[r²SCAN with HSE06 band edges] orthorhombic LaInO3 (space group Pnma), In on La's site: FWHM at room temperature of the luminescence from hole capture by a centre of charge -2 = 0.60 eV
[r²SCAN+rVV10 with HSE06 band edges] YSbS3 (space group No. 11), Te-on-Sb substitution (remark: further charges may be stable): FWHM at room temperature of the luminescence from hole capture by a centre of charge -1 = 0.34 eV
[r²SCAN with HSE06 band edges] Hf2Y2O5Se2 (space group No. 139), vacancy on the Se sublattice (remark: further charges may be stable): emission linewidth at room temperature for electron capture by the +2 charge state = 0.46 eV
[r²SCAN with HSE06 band edges] La3InO6 (space group Cmc21), N on O's site, site 4a at 0 0.47 0.73 (remark: further charges may be stable): emission linewidth at room temperature for electron capture by the 0 charge state = 0.58 eV